Computed values

| formula | symmetry | case | functional | remark | formation energy [eV] |
|---|---|---|---|---|---|
| Zn4Cd2S3Se3 | P3m1, No. 156 | neutral S vacancy defect (VS) (site 3 of 3), vs. pure elements, 48 atoms/cell | PBEsol | - | 3.6 |
| In3AgAu12 | Amm2, No. 38 | neutral In vacancy defect (VIn) (site 2 of 2), vs. pure elements, 32 atoms/cell | HSE06 | doubtful: it includes the strain energy of another functional's geometry | 1.3 |
| AuCo2Zr2 | P4/mbm, No. 127 | neutral Co vacancy defect (VCo), vs. pure elements, 30 atoms/cell | MACE-MPA-0 (machine-learned potential) | - | 0.5 |
| Ge7Si4C | Cm, No. 8 | neutral Si vacancy defect (VSi) (site 3 of 4), vs. pure elements, 36 atoms/cell | HSE06 | doubtful: it includes the strain energy of another functional's geometry | 2.3 |
| Pd2CaGeSi | P4/nmm, No. 129 | neutral antisite Pd on the Ca sublattice (PdCa), vs. pure elements, 30 atoms/cell | PET-OMat-S (machine-learned potential) | - | 2.2 |
| Zn9Pt2Sc3 | C2/m, No. 12 | neutral Sc vacancy defect (VSc) (next to 4 Pt and 12 Zn), vs. pure elements, 28 atoms/cell | PBEsol | - | 2.6 |
| Pb6S2Se3Te | P-3m1, No. 164 | neutral antisite Te on the S sublattice (TeS), vs. pure elements, 48 atoms/cell | r2SCAN | - | 0.6 |
| Ga7AlSe5S3 | P3m1 | neutral S-on-Se antisite (site 5 of 5), 48-atom cell, from the pure elements | r²SCAN+rVV10 | doubtful: it includes the strain energy of another functional's geometry | -0.3 |
| Al4Pt3Rh | R3, No. 146 | neutral antisite Rh on the Pt sublattice (RhPt), vs. pure elements, 32 atoms/cell | r2SCAN | - | 0.2 |
| W2TiMoSe8 | Pmm2 | neutral Se vacancy (next to 2 Ti and 1 W), 24-atom cell, from the pure elements | MS-PBEl | doubtful: it includes the strain energy of another functional's geometry | 1.6 |
| TiZr2Se6 | - | neutral antisite Ti on the Zr sublattice (TiZr) in a sheet, vs. pure elements, 36 atoms/cell | PBEsol | - | 0.7 |
| La6SnP2Se3 | P-1 | neutral Se interstitial, 36-atom cell, from the pure elements | AM05 | doubtful: it includes the strain energy of another functional's geometry | -0.4 |
| RhFeNb6 | Pm-3, No. 200 | neutral Fe vacancy defect (VFe), vs. pure elements, 32 atoms/cell | PBEsol | - | 3.3 |
| GaPdRhMg | F-43m, No. 216 | neutral antisite Ga on the Pd sublattice (GaPd), vs. pure elements, 32 atoms/cell | HSE06 | doubtful: it includes the strain energy of another functional's geometry | 2.5 |
| Co2Ru7Mo | Cm, No. 8 | neutral Ru vacancy defect (VRu) (site 7 of 7), vs. pure elements, 30 atoms/cell | optPBE-vdW | doubtful: it includes the strain energy of another functional's geometry | 1.9 |
| Hf2TiC2N | P3m1, No. 156 | neutral C vacancy defect (VC) (next to 3 Hf and 3 Ti), vs. pure elements, 24 atoms/cell | HSE06 | doubtful: it includes the strain energy of another functional's geometry | 1.7 |
| Mo7Cr | R-3m | neutral Mo-on-Cr antisite, 32-atom cell, Cr-rich | HSE06 | doubtful: it includes the strain energy of another functional's geometry | -1.6 |
| PtRh9Ir2 | P4/mmm, No. 123 | neutral H at an interstitial site (H_i), vs. pure elements, 48 atoms/cell | PBEsol | - | 0.1 |
| Ni4Pt | I4/m, No. 87 | neutral H at an interstitial site (H_i), 30-site supercell, μ_Ni at the Ni-rich limit | SOGGA11 | doubtful: it includes the strain energy of another functional's geometry | 0.5 |
| AlZn3Sc2 | P63/mmc, No. 194 | neutral antisite Al on the Sc sublattice (AlSc), vs. pure elements, 36 atoms/cell | HSE06 | doubtful: it includes the strain energy of another functional's geometry | 1.0 |
| Al2Ga2NP3 | P1, No. 1 | neutral antisite Ga on the P sublattice (GaP) (site 3 of 3), vs. pure elements, 32 atoms/cell | HSE06 | doubtful: it includes the strain energy of another functional's geometry | 3.3 |
| Zn6AuIr5 | Immm, No. 71 | neutral antisite Au on the Ir sublattice (AuIr) (site 3 of 3), vs. pure elements, 24 atoms/cell | PBEsol | - | -0.3 |
| GaIn6N7 | Imm2, No. 44 | neutral O at an interstitial site (O_i), vs. pure elements, 28 atoms/cell | HSE06 | doubtful: it includes the strain energy of another functional's geometry | 0.5 |
| ordered Mg0.25Cd0.25Zn0.5O | I-42m, No. 121 | neutral Mg vacancy defect (VMg), vs. pure elements, 32 atoms/cell | r2SCAN | - | 8.8 |
| Ta2HfSi2 | P4/mbm, No. 127 | neutral antisite Si on the Hf sublattice (SiHf), vs. pure elements, 40 atoms/cell | PET-MAD-S 1.6 (machine-learned potential) | - | 3.1 |
| La3PSe2 | Immm, No. 71 | neutral antisite P on the Se sublattice (PSe), vs. pure elements, 30 atoms/cell | PBEsol | - | 0.8 |
| In3RhMg2 | Pmma, No. 51 | neutral antisite Mg on the In sublattice (MgIn) (8-fold site), vs. pure elements, 24 atoms/cell | HSE06 | doubtful: it includes the strain energy of another functional's geometry | 0.3 |
| CaYPt2 | P4/mmm | neutral Pt vacancy, 32-atom cell, from the pure elements | r²SCAN+SOC | doubtful: it includes the strain energy of another functional's geometry | 1.7 |
| Rh2LaB2N | I4/mmm, No. 139 | neutral Rh vacancy defect (VRh), vs. pure elements, 30 atoms/cell | PET-MAD-S 1.6 (machine-learned potential) | - | 2.6 |
| TaWS3Se | - | neutral S vacancy (site 2 of 3) in a sheet, 36-atom cell, from the pure elements | MACE-MPA-0 (machine-learned potential) | - | 2.8 |
| Ni3Au4 | I4/mmm | neutral Ni-on-Au antisite (12-fold site), 35-atom cell, Ni-rich | r2SCAN | - | 0.4 |
| GaAuSc | P-6m2, No. 187 | neutral antisite Au on the Ga sublattice (AuGa), vs. pure elements, 36 atoms/cell | HSE06 | doubtful: it includes the strain energy of another functional's geometry | 0.4 |